Compound  Symmetry  Case  Method  Remark  Result
orthorhombic Sn3GeSi2  C222_1  -  PET-OMat-S (machine-learned potential)  -  G_VRH 32.68 GPa; Young's modulus E in the Hill approximation 79.96 GPa; highest Γ-point phonon frequency of the simulation cell 328.1 cm^-1; energy relative to the ordered I-4m2 structure -0.683 meV/atom; VRH Poisson's ratio 0.223; Vickers hardness (empirical model) 4.935 GPa
FeMn3Ni3  R3m  -  PET-OMat-S (machine-learned potential)  -  G_VRH 103.7 GPa; Young's modulus E in the Hill approximation 253.1 GPa; elastic constant C11 317.5 GPa; elastic constant C12 90.57 GPa; elastic constant C13 45.86 GPa; elastic constant C33 358.4 GPa
tetragonal Mo2Hf3C3N2  I4/mmm  -  SevenNet-0 (machine-learned potential)  -  G_VRH 72.89 GPa; Young's modulus E in the Hill approximation 199.2 GPa; elastic constant C11 399.9 GPa; elastic constant C12 251.7 GPa; elastic constant C13 177.2 GPa; elastic constant C33 289.9 GPa
rhombohedral Al3CuNi3  R3m  -  SevenNet-0 (machine-learned potential)  -  G_VRH 46.51 GPa; Young's modulus E in the Hill approximation 126.2 GPa; elastic constant C11 206.7 GPa; elastic constant C12 123.4 GPa; elastic constant C13 100.2 GPa; elastic constant C33 262.4 GPa
rhombohedral PbAl2MgO6  R3  -  r2SCAN  -  G_VRH 108.1 GPa; Young's modulus E in the Hill approximation 271.8 GPa; elastic constant C11 375.9 GPa; elastic constant C12 144.5 GPa; elastic constant C13 93.22 GPa
Sc4GaN5  I-4m2  on the lattice of In4GaN5  PET-OMAD-S+D3(BJ) (machine-learned potential)  -  G_VRH 52.72 GPa; Young's modulus E in the Hill approximation 136.8 GPa; elastic constant C11 201.1 GPa; elastic constant C12 47.54 GPa; elastic constant C13 86.49 GPa; elastic constant C33 167.4 GPa
KCd2Hg2As3  R-3m  -  MACE-MPA-0 (machine-learned potential)  -  G_VRH 11.74 GPa; Young's modulus E in the Hill approximation 30.29 GPa; elastic constant C11 57.81 GPa; elastic constant C12 26.36 GPa; elastic constant C13 12.50 GPa; elastic constant C33 24.79 GPa
triclinic Sn3Sr8GeP8  P1  -  PET-OMat-S (machine-learned potential)  -  G_VRH 20.97 GPa; Young's modulus E in the Hill approximation 53.11 GPa; VRH Poisson's ratio 0.266; longitudinal acoustic velocity (polycrystalline average) 4.009 km/s; isotropic aggregate VS 2.264 km/s; Debye temperature (elastic) 247.0 K
MgB2O4  I4/m  -  SevenNet-l3i5 (machine-learned potential)  -  G_VRH 48.40 GPa; Young's modulus E in the Hill approximation 108.5 GPa; elastic constant C11 120.5 GPa; elastic constant C12 -46.90 GPa; elastic constant C13 4.79 GPa; elastic constant C33 382.1 GPa
rhombohedral Zn2Hg2CdSe5  R3m  at the lattice parameters of CdHg2Zn2S5  Stillinger-Weber (force field)  -  G_VRH 25.40 GPa; Young's modulus E in the Hill approximation 69.37 GPa; elastic constant C11 107.8 GPa; elastic constant C12 63.59 GPa; elastic constant C13 73.79 GPa; elastic constant C33 151.3 GPa
D0a Ni3Nb  -  -  SevenNet-l3i5 (machine-learned potential)  -  G_VRH 53.18 GPa; Young's modulus E in the Hill approximation 146.5 GPa; VRH Poisson's ratio 0.377; longitudinal acoustic velocity (polycrystalline average) 5.475 km/s; isotropic aggregate VS 2.432 km/s; Debye temperature (elastic) 352.8 K
monoclinic Ni4Co3  C2/m  -  PET-OMat-S (machine-learned potential)  -  G_VRH 96.26 GPa; Young's modulus E in the Hill approximation 246.2 GPa; VRH Poisson's ratio 0.279; longitudinal acoustic velocity (polycrystalline average) 5.892 km/s; isotropic aggregate VS 3.262 km/s; Debye temperature (elastic) 489.6 K
MoGe2  P6222  -  PBEsol  -  G_VRH 114.5 GPa; Young's modulus E in the Hill approximation 283.3 GPa; elastic constant C11 318.8 GPa; elastic constant C12 75.93 GPa; elastic constant C13 116.5 GPa; elastic constant C33 373.0 GPa
tetragonal Y4CGa2  I4/mmm  -  SevenNet-0 (machine-learned potential)  doubtful: it relaxed to a cell whose proportions differ from the given one's by over 8%  G_VRH 11.63 GPa; Young's modulus E in the Hill approximation 32.76 GPa; elastic constant C11 118.8 GPa; elastic constant C12 35.91 GPa; elastic constant C13 36.06 GPa; elastic constant C33 85.41 GPa
tetragonal AuMgRbTe2  I-4m2  -  PBEsol+D3(BJ)  doubtful: the cell is unstable against strain in DFT  G_VRH 14.24 GPa; Young's modulus E in the Hill approximation 37.70 GPa; elastic constant C11 68.48 GPa; elastic constant C12 18.72 GPa; elastic constant C13 22.34 GPa; elastic constant C33 57.39 GPa
tetragonal Zn2SnSiBi4  I-4  -  PET-OMAD-S (machine-learned potential)  -  G_VRH 17.03 GPa; Young's modulus E in the Hill approximation 45.07 GPa; elastic constant C11 56.43 GPa; elastic constant C12 35.32 GPa; elastic constant C13 35.37 GPa; elastic constant C33 57.84 GPa
tetragonal MgGeSe2  P4/mmm  -  r2SCAN  -  G_VRH 45.15 GPa; Young's modulus E in the Hill approximation 109.9 GPa; elastic constant C11 123.8 GPa; elastic constant C12 47.61 GPa; elastic constant C13 21.70 GPa; elastic constant C33 153.3 GPa
Pb3GeO  Pm-3m  -  MACE-MPA-0 (machine-learned potential)  -  G_VRH 15.76 GPa; Young's modulus E in the Hill approximation 43.98 GPa; elastic constant C11 106.8 GPa; elastic constant C12 52.02 GPa; elastic constant C44 10.70 GPa; VRH Poisson's ratio 0.396
tetragonal BiIn2As  P-4m2  -  PBEsol+D3  -  G_VRH 17.25 GPa; Young's modulus E in the Hill approximation 46.22 GPa; elastic constant C11 74.89 GPa; elastic constant C12 29.50 GPa; elastic constant C13 39.95 GPa; elastic constant C33 64.45 GPa
rhombohedral ZnHgMg3S5  R3m  -  SevenNet-0 (machine-learned potential)  -  G_VRH 20.14 GPa; Young's modulus E in the Hill approximation 53.77 GPa; elastic constant C11 87.51 GPa; elastic constant C12 40.51 GPa; elastic constant C13 34.62 GPa; elastic constant C33 94.11 GPa
Mg4Sn2STe5  P3m1  -  MACE-MPA-0 (machine-learned potential)  -  G_VRH 22.52 GPa; Young's modulus E in the Hill approximation 57.38 GPa; elastic constant C11 69.64 GPa; elastic constant C12 27.17 GPa; elastic constant C13 29.04 GPa; elastic constant C33 70.67 GPa
tetragonal Ag3Pt2  I4/mmm  -  EAM (force field)  -  G_VRH 47.37 GPa; Young's modulus E in the Hill approximation 128.5 GPa; elastic constant C11 273.5 GPa; elastic constant C12 103.3 GPa; elastic constant C13 125.3 GPa; elastic constant C33 150.3 GPa
PuRu2  P63/mmc  -  MACE-MPA-0 (machine-learned potential)  -  G_VRH 24.34 GPa; Young's modulus E in the Hill approximation 69.58 GPa; elastic constant C11 202.2 GPa; elastic constant C12 150.7 GPa; elastic constant C13 140.6 GPa; elastic constant C33 209.0 GPa
trigonal NiAg2  P-3m1  -  PET-OMat-S (machine-learned potential)  -  G_VRH 36.51 GPa; Young's modulus E in the Hill approximation 98.86 GPa; elastic constant C11 178.3 GPa; elastic constant C12 88.51 GPa; elastic constant C13 74.04 GPa; elastic constant C33 184.0 GPa
rhombohedral Cd4MgS3Se2  R3m  -  MACE-MPA-0 (machine-learned potential)  -  G_VRH 13.98 GPa; Young's modulus E in the Hill approximation 38.13 GPa; elastic constant C11 70.50 GPa; elastic constant C12 36.92 GPa; elastic constant C13 31.64 GPa; elastic constant C33 78.00 GPa
rhombohedral GaIn4PSb4  R3m  -  PET-OMat-S (machine-learned potential)  -  G_VRH 18.59 GPa; Young's modulus E in the Hill approximation 48.18 GPa; elastic constant C11 65.44 GPa; elastic constant C12 29.70 GPa; elastic constant C13 20.69 GPa; elastic constant C33 81.59 GPa
Pt4In3Sn  I4/mmm  -  PET-OMAD-S (machine-learned potential)  doubtful: this method may have relaxed the cell to another structure than the given one  G_VRH 22.20 GPa; Young's modulus E in the Hill approximation 63.36 GPa
CoTeBr  P21/m  on the lattice of CoTeI  r²SCAN+rVV10  -  G_VRH 12.80 GPa; Young's modulus E in the Hill approximation 29.47 GPa; VRH Poisson's ratio 0.151
hexagonal Sc2N  P6_3mc  -  PET-OMat-S (machine-learned potential)  -  G_VRH 45.74 GPa; Young's modulus E in the Hill approximation 117.6 GPa; elastic constant C11 205.7 GPa; elastic constant C12 58.81 GPa; elastic constant C13 27.73 GPa; elastic constant C33 188.0 GPa
tetragonal HfVS4  I-4  -  PET-OMat-S (machine-learned potential)  -  G_VRH 6.52 GPa; Young's modulus E in the Hill approximation 15.53 GPa; elastic constant C11 16.27 GPa; elastic constant C12 0.16 GPa; elastic constant C13 6.35 GPa; elastic constant C33 20.62 GPa
cubic RhMo3  Pm-3n  -  PET-OMAD-S (machine-learned potential)  -  G_VRH 90.02 GPa; Young's modulus E in the Hill approximation 242.3 GPa; elastic constant C11 450.6 GPa; elastic constant C12 167.3 GPa; elastic constant C44 65.90 GPa; VRH Poisson's ratio 0.346
monoclinic ZnCs2I4  P2_1/m  -  PET-MAD-S 1.6+D3(BJ) (machine-learned potential)  -  G_VRH 5.42 GPa; Young's modulus E in the Hill approximation 13.79 GPa; VRH Poisson's ratio 0.273; longitudinal acoustic velocity (polycrystalline average) 1.983 km/s; isotropic aggregate VS 1.109 km/s; Debye temperature (elastic) 103.2 K